Calculated properties

crystal  symmetry  case  functional  remark  result
MoPt2-type VNi₂  -  crystal structure from r²SCAN, cell edges a, b, c in order of increasing length  LAK + Boltzmann transport with a constant relaxation time  the same calculation in r2SCAN missed its lab check on Hall coefficients for a constant mean free path; a component's sign depends on the scattering that is assumed; so anisotropic that a polycrystal's value can lie far from the mean  normal Hall coefficient at 295 K (low field along a, negative for n-type conduction) 2.00 ×10⁻¹⁰ m³/C; ordinary low-field Hall coefficient R_H for B ∥ b at 295 K (negative for electrons) -0.301 ×10⁻¹⁰ m³/C; weak-field ordinary Hall constant at 295 K for a c-axis field (positive if hole-like) 0.854 ×10⁻¹⁰ m³/C; direction-averaged initial slope dρ_H/dB of the ordinary Hall resistivity at 295 K (negative if electron-like) 0.850 ×10⁻¹⁰ m³/C
Mg₂Rh₅GeB₂  P4/mbm  after r2SCAN structural relaxation  HSE06 + Boltzmann transport with a constant relaxation time  the same calculation in r2SCAN missed its lab check on Hall coefficients for a constant mean free path  normal Hall coefficient at 295 K (low field along a, negative for n-type conduction) 10.8 ×10⁻¹⁰ m³/C; weak-field ordinary Hall constant at 295 K for a c-axis field (positive if hole-like) 11.6 ×10⁻¹⁰ m³/C; direction-averaged initial slope dρ_H/dB of the ordinary Hall resistivity at 295 K (negative if electron-like) 11.0 ×10⁻¹⁰ m³/C
RhSi  P2₁/c  crystal structure from r²SCAN, cell edges a, b, c in order of increasing length  HSE06 + Boltzmann transport with a constant mean free path  the same calculation in r2SCAN missed its lab check; its Fermi surface is small, so slight doping could change this greatly  direction-averaged initial slope dρ_H/dB of the ordinary Hall resistivity at 295 K (negative if electron-like) 23.3 ×10⁻¹⁰ m³/C
BaAl₂  Fd-3m  after r2SCAN structural relaxation  LAK + Boltzmann transport with a constant mean free path  the same calculation in r2SCAN missed its lab check; the mean Hall coefficient's sign depends on the scattering that is assumed  weak-field ordinary Hall coefficient at 295 K 4.11 ×10⁻¹⁰ m³/C